Computed values

- ZrSSe (space group P3m1), +1.2% uniaxial strain along [11-20]: optB88-vdW energy relative to the unstrained cell 1.231 meV/atom, uniaxial stress, positive in tension 1.346 GPa
- GeSb2Se4 (space group #166), (0001) biaxial strain, ε = +0.75%: DFT (PBEsol) energy relative to the unstrained cell 0.035 meV/atom, mean in-plane stress, positive in tension 0.115 GPa
- Al2NP (space group #156), +6.75% [0001]/[1-100] shear strain: r2SCAN meta-GGA energy relative to the unstrained cell 11.72 meV/atom, shear stress 3.611 GPa
- Fe2Pt3Ni (space group #10), +4.5% [001]/[010] shear strain: EAM (force field) energy relative to the unstrained cell 4.489 meV/atom, shear stress 2.508 GPa
- Si2CGe (space group #8), (010) biaxial strain, ε = +2%: DFT (PBEsol) energy relative to the unstrained cell 7.399 meV/atom, mean in-plane stress, positive in tension 4.189 GPa
- PbSnSeTe (space group #123), uniaxial strain ε = -2% along [110]: PET-OMat-S (machine-learned potential) energy relative to the unstrained cell 4.501 meV/atom, uniaxial stress, positive in tension -2.360 GPa
- cubic BaSnO3 (space group Pm-3m), -1.2% biaxial strain in the (110) plane: PET-OMAD-S (machine-learned potential) energy relative to the unstrained cell 3.983 meV/atom, mean in-plane stress, positive in tension -3.868 GPa
- ordered Ta1.5Nb0.5O5 (space group #25), uniaxial strain ε = +3% along [001]: PET-OMat-S (machine-learned potential) energy relative to the unstrained cell 8.377 meV/atom, uniaxial stress, positive in tension 6.474 GPa
- corundum-type diindium trioxide, (11-20) biaxial strain, ε = -1%: DFT (PBEsol) energy relative to the unstrained cell 2.130 meV/atom, mean in-plane stress, positive in tension -2.426 GPa
- ordered Sn0.25Ge0.75Te (space group #166), (10-10) biaxial strain, ε = +2.4%: DFT (PBEsol) energy relative to the unstrained cell 9.475 meV/atom, mean in-plane stress, positive in tension 2.301 GPa
- WMoGe2Si2 (space group #12), biaxially strained by +1.5% in the (010) plane, cell otherwise fixed: PET-OMAD-S (machine-learned potential) energy relative to the unstrained cell 9.244 meV/atom, mean in-plane stress, positive in tension 6.751 GPa
- ordered In0.25Al0.75N (space group #156), uniaxial strain ε = -3.6% along [0001]: DFT (PBEsol) energy relative to the unstrained cell 13.60 meV/atom, uniaxial stress, positive in tension -9.798 GPa